Simulation summary

crystal & space group & theory & result \\
\hline
Pd$_{5}$ZnS & P4/mmm & r²SCAN & elastic constant (C11) 219 GPa; elastic constant (C12) 144 GPa; elastic constant (C13) 128 GPa; elastic constant (C33) 225 GPa; elastic constant (C44) 46.5 GPa; elastic constant (C66) 81.3 GPa \\
Sr$_{2}$Cu(BO$_{3}$)$_{2}$ & C2/m & r²SCAN & elastic constant (C44) 39.7 GPa; elastic constant (C55) 30.6 GPa; elastic constant (C66) 11.6 GPa; elastic constant (C15) 4.1 GPa; elastic constant (C25) 1.5 GPa; elastic constant (C35) 5.9 GPa \\
Zr$_{3}$Zn$_{2}$Ga$_{4}$ & C2/m & r²SCAN & elastic constant (C46) 6.6 GPa \\
Ti$_{2}$VC$_{3}$ & Immm & r²SCAN & elastic constant (C44) 201 GPa; elastic constant (C55) 224 GPa; elastic constant (C66) 201 GPa \\